DFT results

1. chalcopyrite lithium indium telluride, light: 520, lifetime: 1, gap: HSE06, bands: semilocal: a photovoltaic cell's simulation (drift-diffusion, with HSE06's gap and AMSET on r2SCAN's bands) optical-to-electrical conversion efficiency under 520 nm laser irradiation 57.6 %, open-circuit voltage (V_OC) at a laser wavelength of 520 nm 1.64 V, short-circuit current per unit incident power under 520 nm laser illumination 406 mA/W, fill factor under 520 nm laser illumination 86 %